First-principles data

Formula, Symmetry, Method, Remark, Result
Zr4V5, "I4/mmm, #139", r²SCAN+D3(BJ), doubtful: it includes the strain energy of another functional's geometry, formation energy from the elements 0.17 eV per atom
Ni2AgS4, Fd-3m, SevenNet-0 (machine-learned potential), -, modulus of rigidity (Hill average) 19.33 GPa; VRH-averaged elastic modulus E 54.31 GPa; elastic constant C11 110.0 GPa; elastic constant C12 87.56 GPa; elastic constant C44 27.82 GPa; Poisson's ratio from the Hill-averaged bulk and shear moduli 0.405